DFT results

Task: estimate the r²SCAN+rVV10 result for one Na atom on a suspended 1H-MoS2 monolayer having a single upper-face S vacancy, with 2% biaxial tensile strain (as adsorbed, bottom-side approach) (remark: this method missed its lab check).
Answer: atom height above the monolayer mid-plane -3.52 Å

Q: What does rev-vdW-DF2 give for a single GaS sheet on a polar monolayer Ga2S3 substrate of the α-In2Se3 structure type (1x1 on 1x1, misfit strain in the polar layer, difference between its polarization states, P toward GaS minus P away) (remark: not checked against measurements)?
A: The ΔE/A is 0.69 meV/Å², the change in the vacuum-to-vacuum electrostatic potential difference, Δ(φ_above − φ_below) is 2.784 V and the shift in mean atomic-site electrostatic potential of GaS with respect to that of the polar layer is 1.367 V.

Task: estimate the harmonic transition-state theory on RPBE//rev-vdW-DF2 result for the reaction HCHO* → CH2* + O* on Mo/Si-terminated tetragonal MoSi2(110).
Answer: log10(kf/s⁻¹) at 200 °C 5.7, log10(kf/s⁻¹) at 300 °C 7.1, log10(kf/s⁻¹) at 400 °C 8.1, log10 of the reverse rate constant in s⁻¹ at 300 °C, per site at unit coverages -1.3 and log10 of the fraction of gas-phase collisions with the surface that lead to reaction at 300 °C -1.7

Task: estimate the DD-r²SCAN result for manganese substituting for gallium in beta-Ga2O3 (Ga site, CN = 6 (O), d_avg = 2.00 Å, M = 4 μB (q = 0), 5 μB (q = -1)) (remark: the host also self-traps holes; such barriers missed their lab check, and real ones can be far lower).
Answer: Marcus barrier height for hole trapping at the defect with charge -1 0.92 eV

Q: What does LAK on r²SCAN geometries give for an O atom (bonded to 1 In, 1 Ga and 1 Zn; 3.92 Å from the defect) at interstitial H (charge -1; as a hydroxyl; nearest metals In at 2.6 Å, In at 2.7 Å, In at 3.0 Å, In at 3.0 Å and In at 3.1 Å) in a-In–Ga–Zn–O with cation ratio In:Ga:Zn = 3:1:2 (remark: such values missed their lab check; a learned potential made the glass; the structure isn't a minimum in HSE06; it may ionize in a larger cell; metals trap two of the electrons, and in HSE06 such forms are almost never as stable as charge +1; includes a lasting rearrangement of the glass)?
A: The electric quadrupole coupling constant C_Q of the O-17 nucleus is 5.53 MHz.

Task: estimate the r2SCAN result for a Zn atom (bonded to 4 O; 3.89 Å from the defect) at an O vacancy holding one H (charge -1; as H on metal; the missing O was bonded to 1 In, 1 Ga and 1 Zn; nearest metals Zn at 1.5 Å, Ga at 1.6 Å, In at 2.4 Å, Ga at 3.1 Å and Zn at 3.3 Å) in amorphous In-Ga-Zn oxide (In:Ga:Zn = 1:3:2) (remark: not checked against measurements; a learned potential made the glass; the structure isn't a minimum in HSE06; metals trap two of the electrons, and in HSE06 such forms are almost never as stable as charge +1; without the cell's charged background, about 0.2 eV higher per unit of positive charge; with the core hole its sign may differ).
Answer: initial-state zinc 1s core-electron binding energy minus its mean value in the film without defects 0.14 eV and defect-induced initial-state shift in the Zn 1s binding energy of the same atom -0.09 eV

Q: What does HSE06 give for H_O in low-density a-InGaZnO4 (5.24 g/cm³) (mean across sites, EF at CBM, reservoirs ½O2 and ½H2) (remark: a learned potential made the glass; not checked against measurements)?
A: The formation energy in charge state +1 is 3.29 eV.

Q: What does transition-state theory on ωB97M-V//r²SCAN+rVV10 give for tetrakis(dimethylamido)hafnium adsorbed on a full inhibitor layer of 1,2,4-triazole (bound by triazole + NH2* → C2H2N3* + NH3; 3.4 per nm²), less one molecule per cell, on amorphous Si3N4 with 4.3×10¹⁴ cm⁻² NH2 and 4.3×10¹⁴ cm⁻² NH (simulation cell cross-section 1.16 nm²) (remark: not checked against measurements; one patch of a glass that a learned potential made; the slab has a lower form; with estimated vibrations)?
A: The Arrhenius E_des for intact molecular desorption at 250 °C is 1.51 eV, the log10 of the molecular desorption rate constant in s⁻¹ at 150 °C is 4.4, the log10 of the molecular desorption rate constant in s⁻¹ at 250 °C is 7.9 and the log10 of the molecular desorption rate constant in s⁻¹ at 350 °C is 10.2.

Q: What does LAK + Boltzmann transport with a constant mean free path give for orthorhombic In2RhLa (Cmcm, orthorhombic) (r²SCAN meta-GGA geometry, axes labelled b, c, a from longest to shortest) (remark: the same calculation in r2SCAN missed its lab check)?
A: The apparent carrier density 1/(e·abs(⟨RH⟩)) at 295 K is 4.58 ×10²² cm⁻³ and the μH/λ at 295 K (mean free path λ in nm) is 0.670 cm²/(V s).

Q: What does rev-vdW-DF2 give for the reaction Rh(acac)* + O* → Rh(CH3C(O)CHC(CH2)O)* + OH* on Rh(111) (acac: acetylacetonate) (remark: this method puts whole depositions too far uphill)?
A: The ΔE_rxn (species adsorbed separately) is -0.24 eV.

Task: estimate the r²SCAN ΔSCF on r²SCAN+rVV10 geometries result for a surface Ru atom (bonded to 6 Al and 4 Ru, and to Cl and W of the adsorbate; 0.2 Å above the adsorbate-free surface's top heavy atom; one of 2 alike) beside intact adsorbed WOCl4 on bare RuAl(110) (coverage 1.00 per nm²) (remark: its lab check passed, but had no case like this; its calibration, in a metal, may not carry over; at best metastable, as a reacted form is lower).
Answer: BE(Ru 3d5/2) relative to the Fermi edge with single-line experimental calibration 278.94 eV

Q: What does HSE06 on r²SCAN+rVV10 geometries give for layered hexagonal (held flat) GaN with B on 4.17% of the cation sites (clamped to the wurtzite phase's (0001) plane at +3% biaxial strain, one quasi-random Ga46B2N48 cell) (remark: not checked against measurements)?
A: The energy of the highest occupied state measured from the wurtzite film's, with the anions as the common reference is 0.18 eV and the conduction band offset (this phase's CBM minus the wurtzite film's, aligned on the anions) is 0.18 eV.

Task: estimate the r²SCAN-D4//ωB97X-D3(BJ) result for an intermediate of the gas-phase oxidative addition Mo(CH2CHCH2)Cp(CO) + H2 → MoH2(CH2CHCH2)Cp(CO) (singlet, with both the old and the new bonds) (remark: not checked against measurements).
Answer: H − H(separated reactants) at 298 K -85.1 kJ/mol

Q: What does B2GP-PLYP-D3(BJ)//ωB97X-D3(BJ) give for the gas-phase ion-pair formation e⁻ + SF4Br → SF3Br⁺ + F⁻ + e⁻ (remark: not checked against measurements; a species has a lower, rearranged form; the neutral has a lower form)?
A: The thermochemical threshold at 0 K is 7.73 eV.

Task: estimate the DD-PBE0 on HSE06 geometries result for substitutional germanium paired with an interstitial chromium atom in diamond cubic Si (Fd-3m, cubic) (charge +1, spin 5/2, about C2v symmetry, nucleus: Cr with 9 Si at 2.47 to 2.76 Å and 1 Ge at 2.78 Å, part of the defect and with the most spin) (remark: not checked against measurements).
Answer: CQ(⁵³Cr) 0.17 MHz

Q: What does ωB97X-D3(BJ) give for the vapor-phase conversion of HfI4 and AlH(CH3)2 into HfHI3 and Al(CH3)2I by exchange of ligands?
A: The first reactant's reacting Hf–I bond length is 2.64 Å, the Hf–I Mayer bond order in the first reactant (reacting bond) is 1.26, the net charge on the Hf atom in reactant 1 by Hirshfeld partitioning is 0.39 e, the Al–H bond length (reacting bond, second reactant) is 1.59 Å, the Mayer bond order in reactant 2 of the Al–H bond involved in the reaction is 0.94 and the Al Hirshfeld charge (reactant 2) is 0.55 e.

Task: estimate the r2SCAN result for aluminum substituting for hafnium paired with an interstitial hydrogen atom in orthorhombic HfO2 (Pca21, orthorhombic) (charge -2, C1 symmetry, local vibrational mode: the highest of 3).
Answer: ν_harm 1570 cm-1, harmonic vibrational frequency (96-site supercell, single k-point) 1547 cm-1 and ω_harm (defect H → D) 1124 cm-1

Q: What does transition-state theory on r²SCAN+rVV10 give for tetrakis(dimethylamido)hafnium adsorbed on a full inhibitor layer of thiophene (bound by thiophene → C4H3S* + ½ H2; 4.7 per nm²), less one molecule per cell, on bare Cu(111) (1.48 nm² cell) (remark: not checked against measurements; with estimated vibrations)?
A: The Arrhenius E_des for intact molecular desorption at 250 °C is 0.75 eV, the log10 of the attempt frequency for molecular desorption in s⁻¹ at 250 °C is 19.1, the log10 of the molecular desorption rate constant in s⁻¹ at 150 °C is 10.1, the log10 of the molecular desorption rate constant in s⁻¹ at 250 °C is 11.9 and the log10 of the molecular desorption rate constant in s⁻¹ at 350 °C is 13.0.

Q: What does transition-state theory on optB88-vdW//r²SCAN+rVV10 give for MoCl5 adsorbed on a full inhibitor layer of butanal (bound by butanal → C4H7O* + ½ H2; 5.9 per nm²) on bare Mo(110) (1.54 nm² cell, gas at 10 Pa) (remark: not checked against measurements; each molecule is taken to wait as the bound ion; it binds more strongly between the inhibitors; the adsorbed precursor is ionized, so this holds only at about one per cell; with estimated vibrations)?
A: The log10(θ) at adsorption-desorption equilibrium for the intact molecule, 400 °C, reactions ignored is -2.1.

Q: What does CCSD(T)//PBE0-D3(BJ) give for the gas-phase reaction ZrCl3(OiPr) → ZrCl2(OiPr) + Cl (remark: not checked against measurements)?
A: The bond dissociation enthalpy at 298 K is 481.2 kJ/mol.

Task: estimate the transition-state theory on r²SCAN-D4//PBE0-D3(BJ) result for the gas-phase reaction ZnMe(tBu) → ZnHMe + Me2C=CH2 (remark: not checked against measurements).
Answer: base-10 logarithm of the high-pressure limiting rate constant (in s⁻¹) at 200 °C -6.1, base-10 logarithm of the high-pressure limiting rate constant (in s⁻¹) at 300 °C -2.6 and base-10 logarithm of the high-pressure limiting rate constant (in s⁻¹) at 400 °C -0.1

Q: What does RPBE//rev-vdW-DF2 give for the surface reaction CHCCHCHCC(a) → CHCCH(a) + CHCC(a) over Si-terminated IrSi(011) (axes b < a < c) (remark: not checked against measurements)?
A: The ΔE_rxn (species adsorbed separately) is 1.03 eV.

Q: What does HSE06 give for nitrogen substituting for oxygen paired with an interstitial fluorine atom in α-quartz SiO2 (P3221, trigonal) (charge -1, spin 1/2, about C1 symmetry, nucleus: O with 2 Si at 1.59 to 1.72 Å, 2.5 Å from the atom with the most spin)?
A: The isotropic hyperfine parameter a for ¹⁷O is -11.0 MHz, the oxygen-17 anisotropic hyperfine constant b, defined by A∥ = a + 2b is -3.83 MHz, the eQV_zz/h at the ¹⁷O nucleus is -5.07 MHz, the η_EFG is 0.24, the N↑ − N↓ in the atom's Voronoi cell is 0.020 electrons and the s contribution to the site's PAW-sphere spin magnetisation is 0.001 electrons.

Q: What does transition-state theory on optB88-vdW//r²SCAN+rVV10 give for the reaction [C2H3O2]* + Mo(C6H6)2 → [C2H3O2]Mo(C6H6)* + C6H6 at a full inhibitor layer of acetic acid (bound by AcOH + OH* → C2H3O2* + H2O; 5.4 per nm²) on amorphous Al2O3 with 7.2 OH per nm² (1.11 nm² cell, gas at 10 Pa) (remark: not checked against measurements; a structure isn't fully relaxed; from a constrained structure, not a true saddle; one patch of a glass that a learned potential made; the reference layer relaxed to a lower form; the slab has a lower form; with estimated vibrations)?
A: The log10 of the reactive sticking coefficient at 250 °C is -11.4.